Calculations on the (101) surface of LaMg4Co (space group Pmma) (ending in half a plane of Mg over La) with r²SCAN yield an isotropic part of the surface stress tensor (positive for tension) of 0.4 N/m.
With r²SCAN, we obtain for the Mg2CoIr5B2(001) surface (space group P4/mbm) (top layer half a plane of Mg2CoB2, then 5 Ir) an isotropic part of the surface stress tensor (positive for tension) of 1.5 N/m.
Calculations on the (10-1) surface of CuZn(OH)3Cl (space group P21/m) (ending in Zn over Cl) with r2SCAN+rVV10 yield an isotropic part of the surface stress tensor (positive for tension) of -0.3 N/m.
With r²SCAN, we obtain for the (10-11) surface of Mn3Sn2Ge (space group P6/mmm) (ending in half a plane of Mn over Sn) an isotropic part of the surface stress tensor (positive for tension) of 0.0 N/m.
Calculations on the Cr3Co(111) surface (space group Pm-3n) (top layer half a plane of Cr, then Co) with r²SCAN yield an isotropic part of the surface stress tensor (positive for tension) of -0.4 N/m.
With r²SCAN, we obtain for the Ba3Bi2O6(100) surface (space group I4/mmm) (top layer Ba3Bi2O6, then Ba3Bi2O6) an isotropic part of the surface stress tensor (positive for tension) of 0.0 N/m.
With r²SCAN, we obtain for the UCu4Ag(100) surface (space group F-43m) (top layer half a plane of Ag, then 2 Cu) an isotropic part of the surface stress tensor (positive for tension) of 0.9 N/m.
Calculations on the Sc5SiTe5(010) surface (space group C2/m) (top layer Sc5SiTe5, then Sc5SiTe5) with r2SCAN+rVV10 yield an isotropic part of the surface stress tensor (positive for tension) of 1.2 N/m.
With r2SCAN+rVV10, we obtain for the (001) surface of CsSeCN (space group Pnma) (ending in Se over Cs) an isotropic part of the surface stress tensor (positive for tension) of 0.0 N/m.
With r²SCAN, we obtain for the Ca2ZnSi3(010) surface (space group Fmmm) (top layer half a plane of Ca, then ZnSi3) an isotropic part of the surface stress tensor (positive for tension) of 0.4 N/m.
Calculations on the ordered Ag2Te0.5Se2.5(110) surface (space group I4/m) (top layer AgSe, then Se) with r²SCAN yield an isotropic part of the surface stress tensor (positive for tension) of 0.4 N/m.
Calculations on the (100) surface of BaCdSbF (space group P4/nmm) (ending in BaCdSbF over BaCdSbF) with r2SCAN+rVV10 yield an isotropic part of the surface stress tensor (positive for tension) of 0.0 N/m.
Calculations on the ScHf3S6(131) surface (space group C2/m) (top layer ScHf3S6, then ScHf3S6) with r²SCAN yield an isotropic part of the surface stress tensor (positive for tension) of 1.0 N/m.
Calculations on a (101)-oriented surface of Y2S3 (yttrium sulfide) (space group Pnma) (top layer S, then S and YS) with r²SCAN yield an isotropic part of the surface stress tensor (positive for tension) of 1.0 N/m.
With r²SCAN, we obtain for the (111) surface of L12 Cu3Ag (space group Pm-3m) (ending in Cu3Ag over Cu3Ag) an isotropic part of the surface stress tensor (positive for tension) of 1.3 N/m.
With r²SCAN, we obtain for the Cu2ZnSiSe2S2(001) surface (space group C2) (top layer half a plane of Zn, then Se) an isotropic part of the surface stress tensor (positive for tension) of -0.1 N/m.